Calculated properties

formula  space group  system  method  result
Sc3Si2N3O4  I-4m2  -  r2SCAN  formation energy -2.35 eV per atom
Ti2Ta2NbVC6  Amm2  -1.5% uniaxial strain along [001]  PBEsol  DOS within ~0.4 eV of E_F 0.379 states/eV per atom; energy difference ΔE with respect to the unstrained lattice 4.627 meV/atom; applied uniaxial stress (σ > 0 for tension) -9.902 GPa
Ta2HfMoSe8  P3m1  -  vdW-DF-cx  calculated E_g 0.00 eV
GaAlPSb  R3m  -  PBE  electron band mass 0.14 m0
GaAl2P3  P3m1  -  LAK  mean atomic volume 20.9 Å^3/atom
ZnSiO3  R32  -  HSE06@PBE  calculated E_g^dir 5.713 eV
Na4Pd3AuPb4  C222  -  r2SCAN  DOS within ~0.4 eV of E_F 0.344 states/eV per atom
Co4NiSi10  Immm  -1.6% biaxial strain in the (001) plane  r2SCAN  DOS within ~0.4 eV of E_F 0.266 states/eV per atom; energy difference ΔE with respect to the unstrained lattice 7.423 meV/atom; mean in-plane stress σ_∥ (positive = tensile) -6.205 GPa